Calculated properties

Cu3NbSeTe3 (space group R3m) / r²SCAN+rVV10 / formation energy from the elements: -0.39 eV atom⁻¹
Ag2Ca3Ge4 (space group C2/m) / r2SCAN / formation energy from the elements: -0.50 eV atom⁻¹
K2P3 (space group Fmmm) / r²SCAN+rVV10 / formation energy from the elements: -0.56 eV atom⁻¹
Cs2RbMn2F7 (space group I4/mmm) / r²SCAN+U / formation energy from the elements: -3.02 eV atom⁻¹
Cl4NV (space group P-1) / r²SCAN+U+rVV10 / formation energy from the elements: -0.69 eV atom⁻¹
S (space group P3221) / r²SCAN+rVV10 / formation energy from the elements: 0.02 eV atom⁻¹; vs experimental value: S (monoclinic, P21/c): formation enthalpy 0.071 kcal/mol (298.15 K)
ErLi4Te8Tm3 (space group R-3m) / r²SCAN+rVV10 / formation energy from the elements: -1.50 eV atom⁻¹
MgO4Os (space group Cmmm) / r2SCAN / formation energy from the elements: -1.73 eV atom⁻¹
CuLaNi (space group C2/m) / r2SCAN / formation energy from the elements: -0.22 eV atom⁻¹
Sc2CuAl (space group Fm-3m) / r2SCAN / formation energy from the elements: -0.35 eV atom⁻¹
BIr4Mg2Sc2 (space group I4/mmm) / r2SCAN / formation energy from the elements: -0.74 eV atom⁻¹
La3NpO8Rb3 (space group R-3m) / r²SCAN+U / formation energy from the elements: -3.04 eV atom⁻¹
Cd3Gd (space group P63/mmc) / r2SCAN / formation energy from the elements: -0.30 eV atom⁻¹
Ba2CuO6Pu (space group I4/m) / r²SCAN+U / formation energy from the elements: -2.60 eV atom⁻¹
CuFe2Se4 (space group Fd-3m) / r2SCAN / formation energy from the elements: -0.29 eV atom⁻¹
CaH6IrRb (space group F-43m) / r2SCAN / formation energy from the elements: -0.54 eV atom⁻¹